Compound  Space group  Functional  Result
tetragonal HLi₄N  I4₁/a, tetragonal  r²SCAN  average net Bader charge per Li atom 0.85 e; average net Bader charge per N atom -2.47 e; average net Bader charge per H atom -0.93 e
rhombohedral Mg₃Ni₃O₈Pd  R3̄m, rhombohedral  r2SCAN+U  average net Bader charge per Mg atom 1.75 e; average net Bader charge per Ni atom 1.30 e; average net Bader charge per Pd atom 1.38 e; average net Bader charge per O atom -1.32 e
orthorhombic FeO₄Ta  Pnc2, orthorhombic  r2SCAN+U  average net Bader charge per Fe atom 1.98 e; average net Bader charge per Ta atom 3.04 e; average net Bader charge per O atom -1.25 e
tetragonal Mn₇N₂Pt  P4/mmm, tetragonal  r²SCAN  average net Bader charge per Mn atom 0.69 e; average net Bader charge per Pt atom -1.55 e; average net Bader charge per N atom -1.65 e
PrTe2Se  Cmcm  r2SCAN+rVV10  average net Bader charge per Pr atom 1.81 e; average net Bader charge per Te atom -0.27 e; average net Bader charge per Se atom -1.28 e
orthorhombic Cl₃FIn₄  Pmn2₁, orthorhombic  r2SCAN+rVV10  average net Bader charge per In atom 0.76 e; average net Bader charge per Cl atom -0.74 e; average net Bader charge per F atom -0.83 e
orthorhombic Ga₄O₇Sn  Pmn2₁, orthorhombic  r²SCAN  average net Bader charge per Ga atom 1.94 e; average net Bader charge per Sn atom 1.48 e; average net Bader charge per O atom -1.32 e
monoclinic Al₂CrGaS₆  C2/c, monoclinic  r²SCAN  average net Bader charge per Ga atom 1.43 e; average net Bader charge per Al atom 2.35 e; average net Bader charge per Cr atom 1.44 e; average net Bader charge per S atom -1.26 e
triclinic C₁₃H₁₄O₆  P1̄, triclinic  r2SCAN+rVV10  average net Bader charge per C atom 0.45 e; average net Bader charge per H atom 0.10 e; average net Bader charge per O atom -1.20 e
orthorhombic SbTi₂Zr  Cmcm, orthorhombic  r²SCAN  average net Bader charge per Zr atom 1.19 e; average net Bader charge per Ti atom 0.36 e; average net Bader charge per Sb atom -1.92 e
rhombohedral CsO₈Pt₄  R3̄m, rhombohedral  r²SCAN  average net Bader charge per Cs atom 0.93 e; average net Bader charge per Pt atom 1.49 e; average net Bader charge per O atom -0.86 e
orthorhombic In₃PS₃  Pmn2₁, orthorhombic  r2SCAN+rVV10  average net Bader charge per In atom 1.20 e; average net Bader charge per P atom -0.97 e; average net Bader charge per S atom -0.88 e
La2Pt6AlB  I4mm  r²SCAN  average net Bader charge per La atom 1.73 e; average net Bader charge per Pt atom -0.98 e; average net Bader charge per Al atom 2.14 e; average net Bader charge per B atom 0.30 e
rhombohedral Li₂O₈TiV₃  R3̄m, rhombohedral  r2SCAN+U  average net Bader charge per Li atom 0.90 e; average net Bader charge per Ti atom 2.34 e; average net Bader charge per V atom 2.02 e; average net Bader charge per O atom -1.28 e
tetragonal GaHfTi₂  P4/mmm, tetragonal  r²SCAN  average net Bader charge per Hf atom 0.36 e; average net Bader charge per Ti atom 0.61 e; average net Bader charge per Ga atom -1.57 e
trigonal CrTe₆Ti₂  P3̄m1, trigonal  r2SCAN+rVV10  average net Bader charge per Cr atom 0.94 e; average net Bader charge per Ti atom 1.48 e; average net Bader charge per Te atom -0.65 e
hexagonal CuErGe  P6₃mc, hexagonal  r²SCAN  average net Bader charge per Er atom 1.61 e; average net Bader charge per Cu atom -0.48 e; average net Bader charge per Ge atom -1.12 e
orthorhombic ordered Cd₀.₅Zn₀.₅S  Pmn2₁, orthorhombic  r²SCAN  average net Bader charge per Cd atom 0.94 e; average net Bader charge per Zn atom 0.98 e; average net Bader charge per S atom -0.96 e
orthorhombic IrNi₅Sc₆  Cmmm, orthorhombic  r²SCAN  average net Bader charge per Sc atom 1.51 e; average net Bader charge per Ni atom -1.38 e; average net Bader charge per Ir atom -2.18 e
monoclinic CaCeSe₄Tl₂  P2/m, monoclinic  r2SCAN+rVV10  average net Bader charge per Tl atom 0.56 e; average net Bader charge per Ca atom 1.49 e; average net Bader charge per Ce atom 1.83 e; average net Bader charge per Se atom -1.11 e
C14H12INTe  P-1  r2SCAN+rVV10  average net Bader charge per C atom 0.02 e; average net Bader charge per H atom 0.06 e; average net Bader charge per N atom -1.37 e; average net Bader charge per Te atom 0.81 e; average net Bader charge per I atom -0.49 e
Zr6FeAg2  P-62m  r²SCAN  average net Bader charge per Zr atom 0.83 e; average net Bader charge per Fe atom -1.95 e; average net Bader charge per Ag atom -1.52 e
orthorhombic B₄Hf₂Mo₃  Pnma, orthorhombic  r²SCAN  average net Bader charge per Hf atom 1.64 e; average net Bader charge per Mo atom 0.52 e; average net Bader charge per B atom -1.21 e
hexagonal Al₂Y  P6₃/mmc, hexagonal  r²SCAN  average net Bader charge per Y atom 1.38 e; average net Bader charge per Al atom -0.69 e